Computed values

DFT-PBEsol gives AgPb [P4/mmm] (1 + 1 superlattice) a formation energy of 0.09 eV/atom.